crystal & symmetry & theory & result \\
\hline
GeHf$_3$O$_8$ & Cmcm, no. 63 & DFT-PBE & mean atomic volume 12 Å³/atom \\
HfGeN$_2$ & C2/m, no. 12 & DFT (r2SCAN) & ρ$_{calc}$ 9.150 g/cc; mean distance to the closest neighbouring atom 2.133 angstrom; a-axis lattice constant 5.960 angstrom; length of lattice vector b 9.543 angstrom; cell parameter along the c axis 5.661 angstrom; lattice parameter β (conventional cell) 109.3 degrees \\